DFT results

InGaAsSb (P4mm, #99), (110) slab, 13.4-Å-thick slab | r²SCAN | density of states within about 0.2 eV of the Fermi level 0.344 states/eV per atom
V4Au2CN (P-3m1), (10-10) surface, 12.6 Å film | r²SCAN | density of states within about 0.2 eV of the Fermi level 0.780 states/eV per atom
ScPtCu (I4mm, #107), (100) slab, 6.7-Å-thick slab | HSE06 | density of states within about 0.2 eV of the Fermi level 0.374 states/eV per atom
Mg2Rh, film with its surfaces parallel to the (110) planes, ≈11 Å thick, Mg → In substitution at the outermost Mg sites | PBEsol | density of states within about 0.2 eV of the Fermi level 0.508 states/eV per atom
Zr3FeAl3Si2 (P-62m, #189), (10-10) slab, 5.7-Å-thick slab | r²SCAN+rVV10 | density of states within about 0.2 eV of the Fermi level 0.562 states/eV per atom
LaRhAl2, film with its surfaces parallel to the (001) planes, approximately 11 Å thick, indexed in the ordered unit cell, with Sn on the outermost Al sites | HSE06 | density of states within about 0.2 eV of the Fermi level 0.569 states/eV per atom
Pt (platinum), (311) slab, 7.1-Å-thick slab | HSE06 | density of states within about 0.2 eV of the Fermi level 0.960 states/eV per atom
HfRhPdSn (F-43m, #216), (110) slab, 6.9-Å-thick slab | v2-sregTM | density of states within about 0.2 eV of the Fermi level 0.601 states/eV per atom